Calculated properties

PBEsol predicts that the (11-20) surface of IrRh2Ni2Al5 (R3m) (6.2 Å film) has a work function φ of 4.94 eV.
r2SCAN gives the (10-10) GeNi6Zn2 surface (P-62m, hexagonal) (5.9 Å film) a work function φ of 4.84 eV.